First-principles data

- AgMnF6 (P-1): r2SCAN+U theoretical least direct gap 0.66 eV